{"compound": "CaSnN2", "space_group": "Pna21", "system": "(110) surface", "method": "r2SCAN meta-GGA", "surface energy σ [J/m²]": 1.33}